Na₃MnH₆ [Fm3̄m]; r2SCAN meta-GGA; ΔE_f: -0.2 eV/atom
IrZn₈Ga₂ [C2/m]; r2SCAN meta-GGA; electric field gradient (EFG) V_zz at iridium nuclei: 11.5 ×10²¹ V/m²; electric field gradient asymmetry η at the iridium nucleus: 0.39; Ir quadrupolar coupling constant C_Q (absolute value): 227 MHz; highest Ir NQR frequency: 116 MHz
BaNb₂O₃(PO₄)₂ [R3̄c], n-type conduction; HSE06 + SOC; Seebeck coefficient S at room temperature and doping concentration 1e+18 cm⁻³: -729 μV K⁻¹; Seebeck coefficient S at room temperature and doping concentration 1e+19 cm⁻³: -532 μV K⁻¹; Seebeck coefficient S at room temperature and doping concentration 1e+20 cm⁻³: -341 μV K⁻¹; Seebeck coefficient S at room temperature and doping concentration 1e+21 cm⁻³: -175 μV K⁻¹
hafnium tungstate [P2₁3], point defect W_Hf; r2SCAN with HSE06 band edges; E(+2/+1) - E_VBM: 3.02 eV; E_CBM - E(+2/+1): 2.42 eV; E(+1/0) - E_VBM: 3.65 eV; E_CBM - E(+1/0): 1.79 eV; E(0/−1) - E_VBM: 4.29 eV; E_CBM - E(0/−1): 1.15 eV
HfFePt2 [I4/mmm]; r2SCAN + SOC; magnetocrystalline anisotropy coefficient: -3.17 MJ/m³; anisotropy energy E_ani: -1.2 meV per magnetic atom
HT-TbTiGe; GGA-PBEsol; ρ(300 K): 75 μΩ·cm
Pd4Ag4Au5 [I4/m]; r2SCAN meta-GGA; electric field gradient asymmetry η at the silver nucleus: 0.19
FeNi₁₂Ge₃ [P4/mmm]; r2SCAN + SOC; Fe orbital moment for magnetization along the c axis: 0.050 Bohr magnetons; Fe orbital magnetic moment (spin quantization axis along a): 0.048 Bohr magnetons
Ca₃Ag₂Au [Cmmm], 197Au Mössbauer spectrum; r2SCAN meta-GGA; quadrupole splitting (QS) at the Au site: 0.28 mm/s; electric field gradient (EFG) V_zz at gold nuclei: 2.37 ×10²¹ V/m²; electric field gradient asymmetry η at the gold nucleus: 0.85
Hg₂Ru₂O₇ [Fd3̄m]; r2SCAN meta-GGA; electric field gradient (EFG) V_zz at mercury nuclei: -23.8 ×10²¹ V/m²; electric field gradient asymmetry η at the mercury nucleus: 0.11; Hg quadrupolar coupling constant C_Q (absolute value): 222 MHz; highest Hg NQR frequency: 111 MHz; electric field gradient asymmetry η at the ruthenium nucleus: 0.29
MnAl₂SeS₃ [P1]; r2SCAN meta-GGA; rms atomic displacement of manganese per Cartesian direction at 0 K: 0.051 angstrom; rms atomic displacement of aluminum per Cartesian direction at 0 K: 0.053 angstrom; rms atomic displacement of selenium per Cartesian direction at 0 K: 0.045 angstrom; rms atomic displacement of sulfur per Cartesian direction at 0 K: 0.054 angstrom
Ca₁₃Pd₂ [P1̄]; r2SCAN meta-GGA; number of interstitial electrons per formula unit: 0.66